HSE run on Cs8HgTl4In6 [R3c] finished: theoretical lowest direct bandgap = 0.42 eV, theoretical E_gap with SO coupling = 0.38 eV
HSE run on trirutile O6Ta2V finished: theoretical lowest direct bandgap = 1.63 eV, calculated density = 8.11 g/cc, formation energy with respect to competing phases = -47 meV atom⁻¹
HSE run on KLiTe [P4/nmm, tetragonal] finished: theoretical lowest direct bandgap = 3.28 eV, theoretical E_gap with SO coupling = 3.00 eV, calculated density = 3.21 g/cc, formation energy with respect to competing phases = -49 meV atom⁻¹
HSE run on ZnGaAlGeAs4 [I-4] finished: theoretical lowest direct bandgap = 1.30 eV